Calculated properties

We ran r2SCAN on orthorhombic Zr36Cd18N19 [Amm2, no. 38] and found that its formation energy from the elements is -1.1 eV per atom. When hexagonal CaAl3C2N [P6_3/mmc, no. 194] is calculated with r2SCAN, the formation energy from the elements is -0.6 eV per atom. When monoclinic Ti9C6Bi2 [Cm, no. 8] is calculated with r2SCAN, the formation energy from the elements is -0.8 eV per atom. We ran HSE06 on monoclinic AgIr(SO4)2 [C2/m, no. 12] and found that its formation energy from the elements is -1.1 eV per atom. We ran r2SCAN on orthorhombic Sc2Zr2GeSi2Se [Pmmn, no. 59] and found that its formation energy from the elements is -1.1 eV per atom. When TiV5W3Ag [P4/nmm] is calculated with PBEsol, the formation energy from the elements is 0.0 eV per atom. We ran vdW-DF-cx on tetragonal LiSmSi [P4/nmm, no. 129] and found that its formation energy from the elements is -0.5 eV per atom. We ran r2SCAN on rhombohedral ScTiC2 [R-3m, no. 166] and found that its formation energy from the elements is -0.6 eV per atom. We ran r2SCAN on tetragonal Ti2W2N3 [I4/mmm, no. 139] and found that its formation energy from the elements is -1.1 eV per atom. We ran PBEsol on monoclinic MgPd5Te4 [C2, no. 5] and found that its formation energy from the elements is -0.4 eV per atom. We ran r2SCAN on cubic Ti4IrPt3Ge4 [P-43m, no. 215] and found that its formation energy from the elements is -0.9 eV per atom. When orthorhombic SrCaNF [Pmmn, no. 59] is calculated with HSE06, the formation energy from the elements is -2.0 eV per atom. We ran HSE06 on B2SeS [R3m] and found that its formation energy from the elements is -0.3 eV per atom. When rhombohedral Tb7MnBr12 [R-3, no. 148] is calculated with r²SCAN+rVV10, the formation energy from the elements is -1.7 eV per atom. When orthorhombic Ca2MgIr2 [Immm, no. 71] is calculated with r2SCAN, the formation energy from the elements is -0.4 eV per atom. When trigonal Dy3CdO2(BH4)2Br4F [P3, no. 143] is calculated with r²SCAN+rVV10, the formation energy from the elements is -1.5 eV per atom.